Compound; Symmetry; System; Theory; Result; experiment
orthorhombic PtGe₂; Pnnm; -; HSE12s; calculated band gap 0.00 eV; band gap = 0 eV (metallic, no gap)
tetragonal Pt₅CdP; P4/mmm; -; TM; density of states within about 0.2 eV of the Fermi level 0.433 states/eV per atom; -
tetragonal PdPtFe₂; P4/mmm; ε_biax = +2.4% in the (001) plane; PBEsol+DMFT; "largest lasting moment of a d shell in the paramagnet 2.806 μB; largest instantaneous moment of a d shell 2.954 μB"; -
rhombohedral LuCaS₂; R3̄m; -; GGA-PBEsol; resistivity at 300 K 17.6 μΩ cm; -